Simulation summary

## GaN(101̄0) slab with a single H adsorbed on every top-layer N and a single NH₂ on every top-layer Ga, band of the bend of NH bonded to three Ga (12 modes per cell), computational cell 1.0 nm² in area
r2SCAN+rVV10 results
remark: not checked against measurements
IR band intensity per simulation cell (electric field along the surface normal): 1.6 km/mol